Computed values

With harmonic transition-state theory on optB88-vdW//rev-vdW-DF2, we obtain for the reaction Mo(C6H6)2* → Mo(cyclo[CCHCHCHCHCH])(C6H6)* + H* on Mo(110) precovered with 4.6 H per nm² (surface cell area 1.75 nm²) (remark: the same calculation in rev-vdW-DF2 missed its lab check on clean surfaces' barriers; may be too fast, as any rise to the separated fragments isn't counted) a log10(kf/s⁻¹) at 200 °C of 5.6, a log10(kf/s⁻¹) at 300 °C of 6.9 and a log10(kf/s⁻¹) at 400 °C of 7.8. With harmonic transition-state theory on r2SCAN+rVV10//rev-vdW-DF2, we obtain for the reaction Me-amd* + O* → CH3NC(CH3)NCH2* + OH* on Ru(10-15) (Me-amd: N,N'-dimethylacetamidinate) (remark: the same calculation in rev-vdW-DF2 missed its lab check on barriers) a log10(kf/s⁻¹) at 200 °C, per site at unit coverages of -3.6, a log10(kf/s⁻¹) at 300 °C, per site at unit coverages of -0.9, a log10(kf/s⁻¹) at 400 °C, per site at unit coverages of 1.1 and a log10 of the reverse rate coefficient in s⁻¹ per surface site at 300 °C, for unit coverages of the reacting species of 0.8.